Computed values

With r2SCAN+rVV10, we obtain for a substrate-free HfO2 film 4 cation layers thick, cut parallel to the (001) plane of the monoclinic P21/c crystal (adsorbate-free) (remark: not checked against measurements) a mean bond length of O bound to 2 cations (at the surface) of 2.03 Å, a mean Bader charge of O bound to 2 cations (at the surface) of -1.27 e, a mean bond length of O bound to 3 cations (at the surface) of 2.05 Å, a mean Bader charge of O bound to 3 cations (at the surface) of -1.28 e, a mean bond length of O bound to 4 cations (at the surface) of 2.24 Å and a mean Bader charge of O bound to 4 cations (at the surface) of -1.36 e. With r2SCAN+rVV10, we obtain for a slab model of the antipolar orthorhombic Pbca Hf0.5Zr0.5O2 (210) surface (free-standing, 7 cation layers) (indices in the a, b, c = 10.0, 5.2, 5.1 Å setting, Hf/Zr alternating plane by plane, adsorbate-free) (remark: not checked against measurements) a mean bond length of O bound to 2 cations (at the face with the higher vacuum level) of 2.00 Å, a mean Bader charge of O bound to 2 cations (at the face with the higher vacuum level) of -1.27 e, a mean bond length of O bound to 3 cations (at the face with the higher vacuum level) of 2.16 Å and a mean Bader charge of O bound to 3 cations (at the face with the higher vacuum level) of -1.32 e.